DFT results

compound & case & functional & mixing enthalpy ΔH_mix with respect to InGa2Se2S and InAl2Se2S in the same 2D structure [meV per atom] \\
\hline
In2AlGa3Se4S2 & 2D sheet & PET-OMat-S (machine-learned potential) & -5.722 \\